First-principles data

We ran DFT-LDA on the InZrSc2 (100) surface (I4/mmm) (6.6 Å thick layer) (remark: doubtful: it includes the strain energy of another functional's geometry) and found that its surface energy is 1.58 J/m².

We ran GGA-PBEsol on the AlAg8 (001) surface (I4/mmm) (6.1 Å thick layer) and found that its surface energy is 1.14 J/m².